LDA run on NbMoCo3Al3 in Pmm2 finished: total magnetic moment per atom = 0.23 μB per atom
GGA-PBEsol run on CaFe3O4 in Pm-3m, spins 120° order finished: total magnetic moment per atom = 0.00 μB per atom
r2SCAN-L run on TiAu2Zn in P4/mmm finished: total magnetic moment per atom = 0.27 μB per atom
GGA-PBEsol run on Fe2PtPd4Ni5 in Pm, +2.25% biaxial strain in the (001) plane finished: total magnetic moment per atom = 0.91 μB per atom
r²SCAN run on PtNi7 in Cmmm finished: total magnetic moment per atom = 0.69 μB per atom
LDA run on Mn2Pd4InSn in R-3m, spins ferromagnetic finished: total magnetic moment per atom = 1.01 μB per atom
SOGGA run on Fe9Al2Ga in C2/m, C2/m order finished: total magnetic moment per atom = 1.47 μB per atom
HISS run on Co2Ga2Se5 in P-3m1, at 4.5 GPa finished: total magnetic moment per atom = 0.22 μB per atom
GGA-PBEsol run on Mn2NiZn3 in P4/mmm finished: total magnetic moment per atom = 0.94 μB per atom
AM05 run on Hf2Fe2In in P4/mbm, on the lattice of Ti2Fe2In finished: total magnetic moment per atom = 0.44 μB per atom
r²SCAN run on Cr3Al2C2 in Cmmm, on the lattice of Cr3Al2B2 finished: total magnetic moment per atom = 0.35 μB per atom
BLYP run on Mn2Fe3Co5 in P4/mmm finished: total magnetic moment per atom = 0.79 μB per atom